Computed values

| formula | space group | theory | electronic DOS at the Fermi energy [per eV per atom] |
|---|---|---|---|
| hexagonal AlIr2Mg3Y3 | P-62m, no. 189 | r²SCAN | 0.53 |
| cubic RuNiMgSc | F-43m, no. 216 | r²SCAN | 0.57 |
| tetragonal Zn4Au5Ag | P4/mmm, no. 123 | r²SCAN | 0.24 |
| orthorhombic Th2YP3 | Immm, no. 71 | r²SCAN | 0.44 |
| HfMn2 | P63/mmc | r²SCAN | 0.49 |
| tetragonal Pt2CaGe2 | P4/nmm, no. 129 | r²SCAN | 0.41 |
| monoclinic Ga4InPt | P2_1/m, no. 11 | r²SCAN | 0.30 |
| tetragonal RhPd2Sb | P4/mmm, no. 123 | r²SCAN | 0.31 |
| trigonal Ca3Pd9B2Bi | P-3m1, no. 164 | r²SCAN | 0.16 |
| tetragonal Nb2TeSe8 | I422, no. 97 | r2SCAN+rVV10 | 0.11 |
| orthorhombic AlCo2Y2 | Cmmm, no. 65 | r²SCAN | 0.46 |
| Pr2Ni7P4 | Pmn21 | r²SCAN | 0.53 |
| tetragonal Cu3NiSr2Ge4 | P-4m2, no. 115 | r²SCAN | 0.44 |
| Ca2Mg3Ag2 | C2/m | r²SCAN | 0.46 |
| La3Ru2Ga7 | Cmmm | r²SCAN | 0.51 |
| orthorhombic NiCu2SiS4 | Fmm2, no. 42 | r²SCAN | 0.19 |